First-principles data

Calculations on cubic LiScSn intermetallic (space group F-43m, No. 216) with HSE06 yield a calculated minimum direct band gap of 1.38 eV, a calculated band gap with SOC of 1.01 eV, a ρ of 3.76 g/cm^3 and a decomposition energy ΔEd (compound minus competing phases) of 212 meV atom⁻¹.
Calculations on tetragonal potassium calcium telluride (K2CaTe2) (space group I41/acd, No. 142) with r²SCAN+rVV10 yield a ρ of 2.97 g/cm^3, a decomposition energy ΔEd (compound minus competing phases) of 86 meV atom⁻¹ and a cohesive energy (E_coh) of 3.22 eV atom⁻¹.
With r²SCAN, we obtain for the (114) surface of Ta3Ru (space group P4/mmm) a surface formation energy of 3.0 J/m².
With Boltzmann equation in r²SCAN, we obtain for La2ScAlO6 (space group P21/c) (temperature: 300) a mean phonon thermal conductivity at 300 K calculated with the r2SCAN functional of 4.7 W/mK, a r2SCAN BTE phonon thermal conductivity κph in the direction of poorest heat conduction at 300 K of 4.12 W/mK, a max-to-min anisotropy ratio of the phonon thermal conductivity at 300 K from r²SCAN BTE calculations of 1.26, an average relative linewidth ⟨Γ/ω⟩ at 300 K from the r2SCAN phonon Boltzmann equation of 2.38 % and an off-diagonal share of the lattice thermal conductivity at 300 K from r2SCAN Boltzmann transport of 12.47 %.
Calculations on LiZn2InS4 (space group I-42m) with r²SCAN yield a total magnetic moment per atom of 0.0 μB/atom.
With r²SCAN, we obtain for rhombohedral scandium gold tin silicide (Sc2Au2SnSi) (space group R3m, No. 160) an incompressibility of 107 GPa.
With r²SCAN, we obtain for the (013) facet of orthorhombic SnThNSeI (space group Pmmn, No. 59) (remark: perhaps lowered by a distortion) a surface formation energy of 0.4 J/m².
With r²SCAN, we obtain for tetragonal Hf2Zr2CuHg intermetallic (space group P4/mmm, No. 123) a total magnetic moment per atom of 0.0 μB/atom.
With r²SCAN+U, we obtain for delafossite RhCuO2 (space group R-3m, No. 166) (temperature: 300) a lattice thermal conductivity along the c axis at 300 K (BTE, r2SCAN+U) of 67.98 W/mK.
Calculations on the (110) facet of cubic sodium magnesium silver antimonide (NaMg4Ag3Sb4) (space group P-43m, No. 215) with r²SCAN+rVV10 yield a surface formation energy of 0.7 J/m².
With r²SCAN, we obtain for tetragonal Cu6Be6Zn intermetallic (space group I4/mmm, No. 139) an elastic shear modulus of 74 GPa and an E-modulus of 191 GPa.
With r²SCAN+rVV10, we obtain for hexagonal Cs4Pd intermetallic (space group P-6m2, No. 187) a spin polarization of the current (negative for minority spin) of 7 %, a root-mean-square Fermi speed ⟨v_F²⟩^(1/2) of 3.71 10⁵ m/s, a minimum directional plasma frequency of 1.00 eV, a ρλ of 54.5 10⁻¹⁶ Ω m², a resistivity times electron mean free path along the axis where the product is smallest of 40.8 10⁻¹⁶ Ω m² and a ρ × λ (worst-case axis) of 166.2 10⁻¹⁶ Ω m².
Calculations on Ba2AsF7 (space group P21/c) with r²SCAN+rVV10 yield a ρ of 4.86 g/cm^3 and a cohesive energy (E_coh) of 4.82 eV atom⁻¹.
With HSE06, we obtain for rhombohedral ordered GeTe0.75Se0.25 (space group R3m, No. 160) a calculated minimum direct band gap of 0.48 eV.
Calculations on hexagonal Y2O2S (temperature: 300) with HSE06 yield a lattice thermal conductivity along the c axis at 300 K (BTE, HSE06) of 11.61 W/mK.
With r²SCAN+rVV10, we obtain for orthorhombic barium palladium fluoride (BaPdF4) (space group Cmc21, No. 36) a maximum atomic magnetic moment μ_max of 1.30 μB, a saturation magnetization of 0.00 T and an energy gain of the FM state over the most stable alternative spin configuration of -158 meV per magnetic atom.
With r²SCAN, we obtain for the (310) surface of Tb2MnVO8 (space group I-4m2) a surface formation energy of 0.8 J/m².
With RPBE, we obtain for monoclinic beryllium gallium oxide (BeGa2O4) (space group P21/m, No. 11) (compare: mixture) a V0 (RPBE) of 11.95 Å³ per atom and a RPBE enthalpy of formation ΔHf at 0 K of -1.913 eV atom⁻¹.
With PBEsol, we obtain for tetragonal BaZn2Ga2 intermetallic (space group I4/mmm, No. 139) a total magnetic moment per atom of 0.0 μB/atom.
With r²SCAN, we obtain for tetragonal Ir2FeSn intermetallic (space group P4/mmm, No. 123) an elastic shear modulus of 31 GPa and an E-modulus of 88 GPa.
With r²SCAN+rVV10, we obtain for cubic Sr3SbO (space group Pm-3m, No. 221) a ρ of 5.09 g/cm^3, a decomposition energy ΔEd (compound minus competing phases) of 135 meV atom⁻¹, a cohesive energy (E_coh) of 4.06 eV atom⁻¹ and a DOS at the Fermi level of 0.50 per eV per atom.
With r²SCAN+rVV10, we obtain for tetragonal cadmium beryllium telluride (CdBe4Te5) (space group I-4m2, No. 119) a ρ of 5.28 g/cm^3, a decomposition energy ΔEd (compound minus competing phases) of 34 meV atom⁻¹ and a cohesive energy (E_coh) of 3.36 eV atom⁻¹.
Calculations on ThScRu4 (space group F-43m) with r²SCAN yield a total magnetic moment per atom of 0.0 μB/atom.
Calculations on rhombohedral ZnCdSeS (space group R3m, No. 160) (wavelength: 405, thickness: 500, diameter: 20, bias: 1.2, gap: HSE06, bands: semilocal) with HSE06, with r²SCAN's spin-orbit correction yield a calculated bandgap of the photodiode absorber of 2.07 eV.
With r²SCAN, we obtain for orthorhombic radium nitride (RaN4) (space group Pnma, No. 62) a formation energy of -0.3 eV atom⁻¹.
With r²SCAN, we obtain for triclinic Sr2BaGe3O9 (space group P-1, No. 2) an incompressibility of 69 GPa.
Calculations on rhombohedral Tc6Cu3LiTe3S8 (space group R-3c, No. 167) with r²SCAN with the gap of HSE06, with independent particles yield a maximum principal index of refraction at λ = 1310 nm of 3.55.
With Boltzmann equation in PET-MAD, on a structure that the potential relaxed and DFT didn't, we obtain for rhombohedral sodium lutetium oxide (NaLuO2) (space group R-3m, No. 166) (temperature: 300) a MLIP-BTE fraction of phonon thermal conductivity arising from intermode tunneling at 300 K of 1.78 %, a τ_4ph⁻¹/τ_tot⁻¹ for heat-carrying phonons at T = 300 K (machine-learned potential, Boltzmann equation) of 10.1 %, a phonon MFP at 50% of cumulative κL at 300 K from the Boltzmann transport equation with an MLIP of 30.5 nm, a BTE-calculated a-axis lattice thermal conductivity κL at T = 300 K using a machine learning potential (MLP) of 11.75 W/mK, a κ_lat along the b axis at 300 K from the phonon Boltzmann equation with a machine-learned potential of 11.75 W/mK and a phonon thermal conductivity along the c axis at 300 K from the BTE with an ML potential of 4.19 W/mK.
With r²SCAN+rVV10, we obtain for monoclinic yttrium carbide (YC) (space group C2/m, No. 12) (remark: the magnetic order is undecided) a total magnetic moment per atom of 0.1 μB/atom.
Calculations on B2 IrAl (space group Pm-3m) (spin-orbit: if heavy) with the bands' velocities (r²SCAN, with PBEsol's spin-orbit correction) yield a Drude plasma frequency calculated with r2SCAN of 3.97 eV.
With r²SCAN+rVV10, we obtain for hexagonal zirconium aluminum carbide (Zr6Al5C9) (space group P63/mmc, No. 194) a transparency bandwidth above the lowest plasmon energy of 0.00 eV, a hyperbolic bandwidth of 0.61 eV, a chroma C* of 16, a CIELAB L* of 62, an a* (redness/greenness) of 16 and a b* of 1.
With r²SCAN, we obtain for orthorhombic CuLa2SbS5 (space group Pnma, No. 62) a high-frequency dielectric constant of 10.68.